Computed values

When MnNiZn₄Cd₂ [P4/mmm] is calculated with MACE-MPA-0 (machine-learned potential), the average volume per atom is 15.5 Å³/atom.

When YScTaNbO₈ [P2] (uniaxially strained by +3% along [100], zero transverse strain) is calculated with MACE-MPA-0 (machine-learned potential), the strain energy is 8.860 meV atom⁻¹ and the uniaxial stress (tension positive) is 7.432 GPa.

We ran GGA-PBEsol on Zr₅Bi [Cmmm] and found that its elastic Debye temperature θD is 208.3 K.

When Rh₃Ag₂In [P4/mmm] is calculated with PBEsol+SOC, the DOS within ~0.2 eV of EF is 1.203 states/eV per atom, the largest on-site spin moment is 0.766 Bohr magnetons and the max. abs. orbital moment on a single atom is 0.126 Bohr magnetons.

When LaYP₂ [R-3m] is calculated with HSE, the calculated band-gap energy is 0.00 eV.

Experiment gives unstrained HfRh (phase not stated) a band gap of 0 eV (a metal, no gap). We ran HSE on HfRh [P4/mmm] (on the lattice of TaRh) and found that its calculated band-gap energy is 0.00 eV.

When V2CoIrSi2 [P-4m2] (-1% uniaxial strain along [110]) is calculated with HSE, the ⟨ε⊥⟩ is 0.314 %.

When CaZrSiGeO7 [P1] (-0.8% biaxial strain in the (001) plane) is calculated with GGA-PBEsol, the calculated band-gap energy is 4.53 eV.